{"formula": "Si–Si oxidation in Si(OH)3–SiH(SiH3)2 (Si cluster model) by CH3COOOH(aq)", "case": "reactants plus 3 explicit H2O, etchant conc. 1 M, multistep oxidative route", "xc": "ωB97M-V/C-PCM//B3LYP-D4", "remark": "this method missed its lab check; the change with temperature is unreliable", "log10 of the Eyring rate constant per bond (s⁻¹) at 80 °C and 1 M etchant": -0.1}
{"formula": "Si(CH3)(OH)2–NHSiH3 + H2O (aqueous Si–N cleavage assisted by NH3, SiCN cluster model)", "case": "3 additional explicit water molecules, 1 M etchant, associative mechanism", "xc": "r2SCAN-D4/SMD//B3LYP-D4", "remark": "this method missed its lab check; the change with temperature is unreliable; ωB97M-V's Si-N barriers are far below those from measured etch rates", "log10 of the Eyring rate constant per bond (s⁻¹) at 80 °C and 1 M etchant": 1.3}
{"formula": "the aqueous cleavage of the Si-N bond of Si(NH2)F2-NHSiH3 (a cluster model of silicon nitride) by two HF", "case": "3 further explicit waters, etchant at 1 mol/L, its parts already together, associative path", "xc": "ωB97M-V/C-PCM//B3LYP-D4", "remark": "this method missed its lab check; the change with temperature is unreliable; probably overstates the barrier, as another protonated group would leave first; rough, as its top isn't a saddle; ωB97M-V's Si-N barriers are far below those from measured etch rates", "log10 of the Eyring rate constant per bond (s⁻¹) at 80 °C and 1 M preassociated etchant": 5.7}
{"formula": "cleavage of the Ge-H bond of Ge(SiH3)3-H (a cluster model of SiGe) by OH⁻ with N(CH3)4⁺ in aqueous solution", "case": "1 M pre-complexed etchant, +3 explicit H2O, direct reaction, no adduct formed", "xc": "LC-ωPBE-D3(BJ)/SMD//B3LYP-D4", "remark": "this method missed its lab check; the change with temperature is unreliable; rough, as its top isn't a saddle; ωB97M-V's barriers for Ge and SiGe are far above those from measured etch rates", "log10 of the Eyring rate constant per bond (s⁻¹) at 80 °C and 1 M preassociated etchant": -7.2}
{"formula": "Si–O bond-breaking reaction of SiF3-OZr(OH)3 (a molecular model of zirconium silicate) with HF and H3O⁺ acting together in water", "case": "microsolvated by 3 additional H2O, c(preassociated etchant) = 1 mol/L, associative path", "xc": "ωB97M-V/C-PCM//B3LYP-D4", "remark": "this method missed its lab check; the change with temperature is unreliable; the metal has fewer neighbors than in many solids, so may react far more easily than its film; the metal may hold too few waters; forms with a further bridge, which can be much lower, were left out", "log10 of the Eyring rate constant per bond (s⁻¹) at 80 °C and 1 M preassociated etchant": 7.5}
{"formula": "combined attack of HF and H3O⁺ on an Y(OH)F(H2O)-OY(OH)2(H2O) cluster representing Y2O3 with Y–O bond rupture in aqueous medium", "case": "with 3 extra waters treated explicitly, 1 mol L⁻¹ preassembled etchant, metal first coordinates the incoming group", "xc": "LC-ωPBE-D3(BJ)/SMD//B3LYP-D4", "remark": "this method missed its lab check; the change with temperature is unreliable; the metal has fewer neighbors than in many solids, so may react far more easily than its film; the metal may hold too few waters; ωB97M-V's barriers on metals are below measured ones; forms with a further bridge, which can be much lower, were left out", "log10 of the Eyring rate constant per bond (s⁻¹) at 80 °C and 1 M preassociated etchant": 6.6}
{"formula": "the aqueous cleavage of the Si-H bond of Si(OH)3-H by HF2⁻ with NH4⁺", "case": "3 further explicit waters, etchant at 1 mol/L, its parts already together, associative path", "xc": "PBE0-D3(BJ)/SMD//B3LYP-D4", "remark": "this method missed its lab check; the change with temperature is unreliable", "log10 of the Eyring rate constant per bond (s⁻¹) at 80 °C and 1 M preassociated etchant": 2.9}
{"formula": "H3PO4-mediated Ge–O bond scission in the GeO2 model cluster Ge(OH)3-OGe(OH)3 in water", "case": "1 extra explicit H2O, etchant concentration 1 mol/L, stepwise via adduct", "xc": "ωB97M-V/C-PCM//B3LYP-D4", "remark": "this method missed its lab check; the change with temperature is unreliable", "log10 of the Eyring rate constant per bond (s⁻¹) at 80 °C and 1 M etchant": 7.0, "log10 of the Eyring rate constant per bond (s⁻¹) at 160 °C and 1 M etchant": 6.1}
{"formula": "Si-O cleavage by aqueous HF/H3PO4 in a Si(OH)F2-OSi(OH)3 cluster representing SiO2", "case": "microsolvated by 3 additional H2O, c(preassociated etchant) = 1 mol/L, associative path", "xc": "LC-ωPBE-D3(BJ)/SMD//B3LYP-D4", "remark": "this method missed its lab check; the change with temperature is unreliable", "log10 of the Eyring rate constant per bond (s⁻¹) at 80 °C and 1 M preassociated etchant": 4.8, "log10 of the Eyring rate constant per bond (s⁻¹) at 160 °C and 1 M preassociated etchant": 4.2}
{"formula": "aqueous-phase oxidation of SiH2(SiH3)-SiH3 (a model cluster for silicon) by HO2⁻ at the Si-Si bond", "case": "reactants plus 4 explicit H2O, etchant conc. 1 M, multistep oxidative route", "xc": "ωB97M-V/C-PCM//B3LYP-D4", "remark": "this method missed its lab check; the change with temperature is unreliable", "log10 of the Eyring rate constant per bond (s⁻¹) at 80 °C and 1 M etchant": 4.5}
{"formula": "Ge–H bond of Ge(SiH3)3–H, a SiGe cluster model, cleaved by water with NH3 assisting, in water", "case": "3 additional explicit water molecules, 1 M etchant, direct pathway without adduct formation", "xc": "LC-ωPBE-D3(BJ)/SMD//B3LYP-D4", "remark": "this method missed its lab check; the change with temperature is unreliable; ωB97M-V's barriers for Ge and SiGe are far above those from measured etch rates", "log10 of the Eyring rate constant per bond (s⁻¹) at 80 °C and 1 M etchant": -10.0}
{"formula": "cleavage of the Si–O bond in Si(CH3)(OH)2-OSiH3, a molecular model of low-k organosilicate glass, by aqueous H3PO4", "case": "1 extra explicit H2O, etchant concentration 1 mol/L, stepwise via adduct", "xc": "PBE0-D3(BJ)/SMD//B3LYP-D4", "remark": "this method missed its lab check; the change with temperature is unreliable", "log10 of the Eyring rate constant per bond (s⁻¹) at 80 °C and 1 M etchant": -2.0, "log10 of the Eyring rate constant per bond (s⁻¹) at 160 °C and 1 M etchant": -1.0}
{"formula": "the aqueous cleavage of the Si-H bond of SiH2(OH)-H by water", "case": "3 further explicit waters, in pure water, associative path", "xc": "ωB97M-V/C-PCM//B3LYP-D4", "remark": "this method missed its lab check; the change with temperature is unreliable", "base-10 logarithm of the per-bond Eyring rate (s⁻¹) in neat water at 80 °C": -4.8, "base-10 logarithm of the per-bond Eyring rate (s⁻¹) in neat water at 160 °C": -3.0}
{"formula": "SiF3-H + H3O⁺(aq) (acid hydrolysis, Si–H cleavage)", "case": "3 additional explicit water molecules, 1 M etchant, associative mechanism", "xc": "PBE0-D3(BJ)/SMD//B3LYP-D4", "remark": "this method missed its lab check; the change with temperature is unreliable; probably too high, as the hydronium must stay beside the bond", "log10 of the Eyring rate constant per bond (s⁻¹) at 80 °C and 1 M etchant": -4.5, "log10 of the Eyring rate constant per bond (s⁻¹) at 160 °C and 1 M etchant": -3.1}
{"formula": "Si-Si bond cleavage in Si(OH)3-SiH2SiH3 (a cluster model of silicon) by HF2⁻ in aqueous solution", "case": "3 additional explicit water molecules, 1 M etchant, associative mechanism", "xc": "ωB97M-V/C-PCM//B3LYP-D4", "remark": "this method missed its lab check; the change with temperature is unreliable", "log10 of the Eyring rate constant per bond (s⁻¹) at 80 °C and 1 M etchant": 4.3}
{"formula": "the aqueous cleavage of the Al-N bond of Al(NH2)2(NH3)-NHAl(NH2)2(NH3) (a cluster model of AlN) by HF2⁻", "case": "3 further explicit waters, etchant at 1 mol/L, a path on which the metal first binds the new group", "xc": "r2SCAN-D4/SMD//B3LYP-D4", "remark": "this method missed its lab check; the change with temperature is unreliable; the metal has fewer neighbors than in many solids, so may react far more easily than its film; the metal may hold too few waters; ωB97M-V's barriers on metals are below measured ones; forms with a further bridge, which can be much lower, were left out", "log10 of the Eyring rate constant per bond (s⁻¹) at 80 °C and 1 M etchant": 6.2}
{"formula": "aqueous oxidation of the Si-H bond of Si(OH)-H on an edge of a ten-atom cage cut from silicon and capped with H, as on a (100) face (a cluster model of silicon) by peracetic acid with HF", "case": "3 more explicit waters, c(etchant) = 1 mol/L, etchant preassembled, oxidation in multiple steps", "xc": "ωB97M-V/C-PCM//B3LYP-D4", "remark": "this method missed its lab check; the change with temperature is unreliable", "log10 of the Eyring rate constant per bond (s⁻¹) at 80 °C and 1 M preassociated etchant": -4.6}
{"formula": "HCl-induced splitting of the Si–N bond in a water-solvated silicon nitride cluster (Si(NHSiH3)2F-NHSiH3)", "case": "microsolvated by 3 additional H2O, c(preassociated etchant) = 1 mol/L, associative path", "xc": "r2SCAN-D4/SMD//B3LYP-D4", "remark": "this method missed its lab check; the change with temperature is unreliable; ωB97M-V's Si-N barriers are far below those from measured etch rates", "log10 of the Eyring rate constant per bond (s⁻¹) at 80 °C and 1 M preassociated etchant": 3.0}
{"formula": "W-O bond breaking by OH⁻(aq) in WO3 modeled as a WO2(OH)-OWO2OH cluster", "case": "3 additional explicit water molecules, 1 M etchant, hydrolysis", "xc": "DLPNO-CCSD(T)/CBS//B3LYP-D4 plus ωB97M-V/SMD solvation", "remark": "this method missed its lab check; the change with temperature is unreliable; the vibrations don't confirm a saddle; the metal has fewer neighbors than in many solids, so may react far more easily than its film; the metal may hold too few waters; ωB97M-V's barriers on metals are below measured ones; forms with a further bridge, which can be much lower, were left out", "log10 of the Eyring rate constant per bond (s⁻¹) at 80 °C and 1 M etchant": 5.9}
{"formula": "water attack on the Si-O bond of the PSG model cluster Si(OH)3-OPO(OH)2, aided by H3PO4, in aqueous solution, cleaving that bond", "case": "3 additional explicit water molecules, 1 M etchant, associative mechanism", "xc": "r2SCAN-D4/SMD//B3LYP-D4", "remark": "this method missed its lab check; the change with temperature is unreliable", "log10 of the Eyring rate constant per bond (s⁻¹) at 80 °C and 1 M etchant": 4.7}
{"formula": "neutral aqueous hydrolysis of Hf(OH)F2–OHf(OH)3 (a cluster mimicking HfO2) at the Hf–O bond", "case": "hydrolyzed in pure water, 3 more waters included explicitly", "xc": "r2SCAN-D4/SMD//B3LYP-D4", "remark": "this method missed its lab check; the change with temperature is unreliable; the metal has fewer neighbors than in many solids, so may react far more easily than its film; the metal may hold too few waters; ωB97M-V's barriers on metals are below measured ones; forms with a further bridge, which can be much lower, were left out", "base-10 logarithm of the per-bond Eyring rate (s⁻¹) in neat water at 80 °C": 4.5, "base-10 logarithm of the per-bond Eyring rate (s⁻¹) in neat water at 160 °C": 5.9}
{"formula": "the aqueous cleavage of the Al-N bond of AlCl2(H2O)-NH2 (a cluster model of AlN) by OH⁻", "case": "3 further explicit waters, etchant at 1 mol/L, hydrolysis", "xc": "PBE0-D3(BJ)/SMD//B3LYP-D4", "remark": "this method missed its lab check; the change with temperature is unreliable; the metal has fewer neighbors than in many solids, so may react far more easily than its film; the metal may hold too few waters; ωB97M-V's barriers on metals are below measured ones", "log10 of the Eyring rate constant per bond (s⁻¹) at 80 °C and 1 M etchant": 8.5}
{"formula": "aqueous cleavage of the Si-O bond of Si(OSiH3)2(OH)-OH (a cluster model of SiO2) by OH⁻", "case": "3 additional explicit water molecules, 1 M etchant, associative mechanism", "xc": "PBE0-D3(BJ)/SMD//B3LYP-D4", "remark": "this method missed its lab check; the change with temperature is unreliable", "log10 of the Eyring rate constant per bond (s⁻¹) at 80 °C and 1 M etchant": 3.2}
{"formula": "wet-chemical oxidation of the Si-Si bond in the silicon model cluster SiH3-SiH3 by aqueous Cl2", "case": "etchant conc. 1 M, single-step oxidation, 3 added explicit H₂O", "xc": "LC-ωPBE-D3(BJ)/SMD//B3LYP-D4", "remark": "this method missed its lab check; the change with temperature is unreliable", "log10 of the Eyring rate constant per bond (s⁻¹) at 80 °C and 1 M etchant": -4.6}
{"formula": "the aqueous cleavage of the Si-C bond of Si(OSiH3)(OH)2-CH3 (a cluster model of a low-k organosilicate) by two HF", "case": "3 further explicit waters, etchant at 1 mol/L, its parts already together, associative path", "xc": "PBE0-D3(BJ)/SMD//B3LYP-D4", "remark": "this method missed its lab check; the change with temperature is unreliable", "log10 of the Eyring rate constant per bond (s⁻¹) at 80 °C and 1 M preassociated etchant": -14.0}
{"formula": "oxidative attack of H2O2 together with HF on the Si–Si bond of the silicon model cluster SiH(OH)2-SiH3 in water", "case": "3 more explicit waters, c(etchant) = 1 mol/L, etchant preassembled, oxidation in multiple steps", "xc": "LC-ωPBE-D3(BJ)/SMD//B3LYP-D4", "remark": "this method missed its lab check; the change with temperature is unreliable", "log10 of the Eyring rate constant per bond (s⁻¹) at 80 °C and 1 M preassociated etchant": -4.7}
{"formula": "the aqueous cleavage of the Si-H bond of Si(SiH3)3-H (a cluster model of silicon) by water", "case": "2 further explicit waters, in pure water, direct path with no adduct", "xc": "PBE0-D3(BJ)/SMD//B3LYP-D4", "remark": "this method missed its lab check; the change with temperature is unreliable", "base-10 logarithm of the per-bond Eyring rate (s⁻¹) in neat water at 80 °C": -9.6, "base-10 logarithm of the per-bond Eyring rate (s⁻¹) in neat water at 160 °C": -7.1}
{"formula": "SiH2(SiH3)-SiH3 + H2O2 + H3O⁺ in water, oxidation at the Si-Si bond (cluster model of silicon)", "case": "one-step oxidation mechanism, with 3 additional explicit waters, etchant as a preformed complex at 1 M", "xc": "LC-ωPBE-D3(BJ)/SMD//B3LYP-D4", "remark": "this method missed its lab check; the change with temperature is unreliable", "log10 of the Eyring rate constant per bond (s⁻¹) at 80 °C and 1 M preassociated etchant": -10.0}
{"formula": "wet-etch step in which aqueous F⁻ together with NH4⁺ breaks the Si-O bond of Si(OSiH3)(OH)2-OH (cluster model for SiO2)", "case": "microsolvated by 3 additional H2O, c(preassociated etchant) = 1 mol/L, associative path", "xc": "ωB97M-V/C-PCM//B3LYP-D4", "remark": "this method missed its lab check; the change with temperature is unreliable", "log10 of the Eyring rate constant per bond (s⁻¹) at 80 °C and 1 M preassociated etchant": 3.9}
{"formula": "aqueous cleavage of the Ge-Ge bond of Ge(OH)2-Ge on an edge of a ten-atom cage cut from germanium and capped with H, as on a (100) face (a cluster model of germanium) by OH⁻", "case": "3 additional explicit water molecules, 1 M etchant, associative mechanism", "xc": "LC-ωPBE-D3(BJ)/SMD//B3LYP-D4", "remark": "this method missed its lab check; the change with temperature is unreliable; ωB97M-V's barriers for Ge and SiGe are far above those from measured etch rates", "log10 of the Eyring rate constant per bond (s⁻¹) at 80 °C and 1 M etchant": -2.0}
{"formula": "cleavage of the Ge-H bond in GeF3-H by aqueous F⁻", "case": "3 additional explicit water molecules, 1 M etchant, associative mechanism", "xc": "LC-ωPBE-D3(BJ)/SMD//B3LYP-D4", "remark": "this method missed its lab check; the change with temperature is unreliable; ωB97M-V's barriers for Ge and SiGe are far above those from measured etch rates", "log10 of the Eyring rate constant per bond (s⁻¹) at 80 °C and 1 M etchant": -1.6}
{"formula": "aqueous oxidation of the Si-As bond of SiH2(OH)-AsH2 (a cluster model of arsenic-doped silicon) by H2O2 with HCl", "case": "3 more explicit waters, c(etchant) = 1 mol/L, etchant preassembled, oxidation in multiple steps", "xc": "PBE0-D3(BJ)/SMD//B3LYP-D4", "remark": "this method missed its lab check; the change with temperature is unreliable", "log10 of the Eyring rate constant per bond (s⁻¹) at 80 °C and 1 M preassociated etchant": 0.1}